{"compound": "Rb3ClIBr", "space_group": "Imm2", "method": "GGA-PBEsol", "mean electronic relative permittivity": 2.634, "long-wavelength refractive index (mean over directions)": 1.623}
{"compound": "B3 BeS", "system": "at a pressure of 3 GPa", "method": "Hartree-Fock", "calculated band gap [eV]": 10.4, "expt.": "BeS (F-43m) at ambient pressure: band gap = 5.5 eV"}
{"compound": "InAl4P4Sb", "space_group": "R3m", "system": "uniaxially strained by -1.5% along [11-20]", "method": "M08-HX", "calculated smallest direct gap [eV]": 3.650}
{"compound": "Al2B2P3As", "space_group": "P3m1", "system": "+3% shear strain between [0001] and [11-20]", "method": "HSE", "calculated smallest direct gap [eV]": 0.978, "energy relative to the unstrained cell [meV/atom]": 2.235, "shear stress [GPa]": 1.440}
{"compound": "MgPt2In", "space_group": "I4/mmm", "system": "ε_biax = +1.5% in the (001) plane", "method": "HSE", "lowest optical phonon at the zone centre (negative if imaginary) [cm⁻¹]": 71.21}
{"compound": "RuIn3", "space_group": "P4_2/mnm", "system": "uniaxially strained by +0.8% along [110]", "method": "MACE-MPA-0 (machine-learned potential)", "remark": "without LO-TO splitting", "highest zone-center phonon [cm-1]": 224}
{"compound": "In4Al3P6Sb", "space_group": "Cm", "method": "PBEsol+D3(BJ)", "electron effective mass [m_e]": 0.10}
{"compound": "CsBaF3", "space_group": "R3c", "method": "GGA-PBEsol", "volume [Å³/atom]": 24}